DFT results

| Compound | Case | Method | Remark | Result |
|---|---|---|---|---|
| substitutional N at the O site in amorphous Ga<sub>2</sub>O<sub>3</sub> | 3-fold O site, pre-defect bonds to Ga of 1.90/1.90/1.98 Å | HSE06 (relaxed in HSE06) | a learned potential made the glass; not checked against measurements, and a related check on crystals missed; the RPA puts such levels lower in energy; one site in one model | (1+/1-) charge transition level below the CBM 1.98 eV |
| nitrogen substituting for oxygen in amorphous indium gallium zinc oxide (In:Ga:Zn = 4:2:3) | O site originally coordinated by Zn (1.94 Å) and three In (2.12, 2.24 and 2.28 Å) | r2SCAN | a learned potential made the glass; not checked against measurements, and a related check on crystals missed; the RPA puts such levels lower in energy; one site in one model | (1+/1-) charge transition level below the CBM 0.64 eV |
| N on O's site in amorphous In-Ga-Zn oxide (In:Ga:Zn = 3:1:1) | at an O site originally bonded to Ga at 2.00 Å, In at 2.19 Å, In at 2.32 Å, In at 2.34 Å | HISS | a learned potential made the glass; not checked against measurements, and a related check on crystals missed; one site in one model | (1+/1-) charge transition level below the CBM 1.13 eV; (1+/1-) charge transition level above the VBM 2.17 eV |
| interstitial O in amorphous In-Ga-Zn oxide (In:Ga:Zn = 1:3:6) | at a site where it rests at charge 0 as a peroxide ion, with O bonded to Zn at 1.92 Å, Zn at 1.95 Å, Zn at 2.24 Å, and O bonded to Zn at 1.98 Å, Zn at 2.10 Å | HSE06 | a learned potential made the glass; not checked against measurements, and a related check on crystals missed; the RPA puts such levels lower in energy; one site in one model; includes a lasting rearrangement of the glass | (0/2-) charge transition level below the CBM 1.10 eV |
| O<sub>2</sub> interstitial in amorphous In-Zn oxide with a cation ratio of In:Zn = 1:3 | at a site beside a void where it rests at charge -1 as a superoxide ion, with O bonded to Zn at 2.15 Å, Zn at 2.31 Å, and O bonded to Zn at 2.06 Å, Zn at 2.21 Å | DD-PBE0 | a learned potential made the glass; not checked against measurements, and a related check on crystals missed; one site in one model | (1-/2-) charge transition level below the CBM 0.60 eV |
| oxygen interstitial defect in a-Ga-Zn-O, Ga/Zn = 5/1 | at the position where it settles into a peroxide moiety at charge 0, one O bridging Ga atoms at 1.94 and 2.03 Å, the other bridging Ga atoms at 1.91 and 2.08 Å | HSE06 | a learned potential made the glass; not checked against measurements, and a related check on crystals missed; a single hole may be bound too weakly; one site in one model; a lower form of another sort isn't counted | (0/1-) charge transition level below the CBM 1.33 eV; (1-/2-) charge transition level below the CBM 2.30 eV; (0/1-) charge transition level above the VBM 2.00 eV; (1-/2-) charge transition level above the VBM 1.03 eV |
| N on O's site in amorphous In-Ga-Zn oxide (In:Ga:Zn = 2:1:3) | at an O site originally bonded to Ga at 1.89 Å, In at 2.09 Å, In at 2.19 Å | HISS | a learned potential made the glass; not checked against measurements, and a related check on crystals missed; one site in one model; may include the glass's own relaxation | (1+/1-) charge transition level below the CBM 0.63 eV; (1+/1-) charge transition level above the VBM 2.37 eV |
| F on O's site in amorphous In-Ga-Zn oxide (In:Ga:Zn = 3:1:2) | at an O site originally bonded to Zn at 1.94 Å, Ga at 1.95 Å, Zn at 2.06 Å, In at 2.24 Å | HISS | a learned potential made the glass; not checked against measurements; one site in one model; may include the glass's own relaxation; includes a lasting rearrangement of the glass | (1+/1-) charge transition level below the CBM -1.19 eV |